{"formula": "Sc4As2S3", "sg": "Immm, orthorhombic", "xc": "PET-MAD, harmonic, on a structure that the potential relaxed and DFT didn't", "lowest zone-center optical phonon frequency (MLIP, imaginary shown as negative) [cm⁻¹]": 93, "ML-potential frequency of the top Gamma-point phonon excluding the LO shift [cm⁻¹]": 329, "minimum phonon frequency over cell-doubling q-points with a machine-learned interatomic potential (negative values denote imaginary frequencies) [cm⁻¹]": 37, "largest imaginary phonon frequency from a machine-learning potential (given as negative, 0 if none) [cm⁻¹]": 0, "upper limit of the phonon spectrum predicted by an ML potential [cm⁻¹]": 338, "MLIP-predicted mean phonon wavenumber [cm⁻¹]": 200}
{"formula": "ZrB8", "sg": "Cm, monoclinic", "xc": "PET-MAD, harmonic, on a structure that the potential relaxed and DFT didn't", "lowest zone-center optical phonon frequency (MLIP, imaginary shown as negative) [cm⁻¹]": 65, "ML-potential frequency of the top Gamma-point phonon excluding the LO shift [cm⁻¹]": 1153, "minimum phonon frequency over cell-doubling q-points with a machine-learned interatomic potential (negative values denote imaginary frequencies) [cm⁻¹]": 38, "largest imaginary phonon frequency from a machine-learning potential (given as negative, 0 if none) [cm⁻¹]": 0, "upper limit of the phonon spectrum predicted by an ML potential [cm⁻¹]": 1153, "MLIP-predicted mean phonon wavenumber [cm⁻¹]": 605}
{"formula": "CaLaO2", "sg": "P-3m1, trigonal", "xc": "PET-MAD, harmonic, on a structure that the potential relaxed and DFT didn't", "lowest zone-center optical phonon frequency (MLIP, imaginary shown as negative) [cm⁻¹]": 12, "ML-potential frequency of the top Gamma-point phonon excluding the LO shift [cm⁻¹]": 541, "minimum phonon frequency over cell-doubling q-points with a machine-learned interatomic potential (negative values denote imaginary frequencies) [cm⁻¹]": 5, "largest imaginary phonon frequency from a machine-learning potential (given as negative, 0 if none) [cm⁻¹]": 0, "upper limit of the phonon spectrum predicted by an ML potential [cm⁻¹]": 541, "MLIP-predicted mean phonon wavenumber [cm⁻¹]": 244}
{"formula": "Ga2MoO6", "sg": "Pbcn, orthorhombic", "xc": "PET-MAD, harmonic, on a structure that the potential relaxed and DFT didn't", "lowest zone-center optical phonon frequency (MLIP, imaginary shown as negative) [cm⁻¹]": -47, "ML-potential frequency of the top Gamma-point phonon excluding the LO shift [cm⁻¹]": 921, "minimum phonon frequency over cell-doubling q-points with a machine-learned interatomic potential (negative values denote imaginary frequencies) [cm⁻¹]": -40, "largest imaginary phonon frequency from a machine-learning potential (given as negative, 0 if none) [cm⁻¹]": -47, "upper limit of the phonon spectrum predicted by an ML potential [cm⁻¹]": 921}